Compound	Symmetry	System	Functional	Remark	Result
wurtzite AlN	P63mc	B on Al's site next to C on N's site	r²SCAN	B_Al–C_N(+5) has rearranged away from the named sites; B_Al–C_N(+5) may not be converged; C_N(+4) may not be converged	pair binding energy for (B$_{Al}$–C$_{N}$)$^{5+}$ from B$_{Al}^{+}$ + C$_{N}^{4+}$ (energy cost of separating the pair) 2.86 eV
Sc6Pd5Ge	Immm	(011) surface, ending in Pd over Sc, Pd, Sc, Pd, Sc, Pd, Sc and Pd and, on the other side, ending in Sc over Ge	r²SCAN	-	surface energy averaged over both terminations 1.53 J/m^2; mean direction-averaged surface stress (tensile positive) 0.7 N/m
Pd1 Pt2 Sn1(111) surface	P4/mmm, no. 123	outermost layer Pd1 Pt2 Sn1, subsurface Pd1 Pt2 Sn1	r²SCAN	-	isotropic part of the surface stress tensor (positive for tension) 3.3 N/m
Al$_4$C$_{1.875}$Si$_{1.125}$	P1, no. 1	substitutionally disordered alloy	r²SCAN	The cell didn't keep the structure that is given, since its atoms moved up to 1.7 Å from their sites and it was strained by 4%, so its values are those of a distorted form	average Al–C bond length 2.06 Å; average Al–Si bond length 2.45 Å